Crystal	System	Method	Remark	I_IR per cell (E ⊥ surface) [km/mol]
clean Si(100)-p(2×2) with buckled dimers	band of the antisymmetric C-H stretch of CH3 bonded to N (the lower in wavenumber of 2 such; one mode per cell) at the reacting site after the step Hf(NEtMe)4 → Hf(NEtMe)3* + NEtMe*, 1.2 nm² cell	rev-vdW-DF2	not checked against measurements; the product may have lower forms	3.5
low-cristobalite SiO₂(101) (single-silanol coverage: 4.9 nm⁻²)	band of the O-H stretch of hydrogen-bonded OH bonded to Si (the highest in wavenumber of 3 such; one mode per cell) at the reacting site after the step O-H* + Si(nPr)(OMe)3 → O-Si(nPr)(OMe)2* + MeOH, 1.6 nm² cell	rev-vdW-DF2	not checked against measurements; the product may have lower forms	10